First-principles data

Mg2InN [R-3m] was studied in OFR2, where its formation energy equals -0.5 eV per atom.
Within HSE06, Al4BAs5 [R3m] (remark: doubtful: it includes the strain energy of another functional's geometry) is found to have a formation energy of -0.4 eV per atom.
Ta2Nb3WC4 [Pm] was studied in PET-MAD-S 1.6 (machine-learned potential), where its formation energy equals -0.6 eV per atom.
Within PBEsol, Ni5InTe [P4/mmm] is found to have a formation energy of -0.1 eV per atom.
Within PBEsol, Ba4As5P7 [P1] is found to have a formation energy of -0.6 eV per atom.
Within LDA, Li2SrSiO4 [I-42m] (remark: doubtful: it includes the strain energy of another functional's geometry) is found to have a formation energy of -3.0 eV per atom.
Within PBEsol, InGaAl2N3As [Cm] is found to have a formation energy of -0.5 eV per atom.
Ca3Cu2Ga [P4/mmm] was studied in HSE06, where its formation energy equals -0.1 eV per atom.
Ti2V2C3 [I4/mmm] was studied in HSE06 (remark: doubtful: it includes the strain energy of another functional's geometry), where its formation energy equals -0.7 eV per atom.
Within r²SCAN, Ba2SiSe5 [Cm] is found to have a formation energy of -1.4 eV per atom.
Within r²SCAN, Cd2ZnS2Te [P3m1] is found to have a formation energy of -0.7 eV per atom.
Within HSE06, KGeNO [Pmmn] is found to have a formation energy of -0.6 eV per atom.
Ag2CuIn [Imm2] was studied in HSE06 (remark: doubtful: it includes the strain energy of another functional's geometry), where its formation energy equals 0.0 eV per atom.
Within optB88-vdW, YTaN2 [R-3m] is found to have a formation energy of -1.7 eV per atom.
Within PET-OMAD-S (machine-learned potential), In2AlGa3P6 [P1] is found to have a formation energy of -0.4 eV per atom.
Within PBEsol, Hg4Zn2SeTe5 [Cm] is found to have a formation energy of -0.2 eV per atom.